Computed values

compound  space group  theory  theoretical VBM–CBM gap [eV]
GeHfO4  Cmmm  GW (G₀W₀@PBEsol)  3.20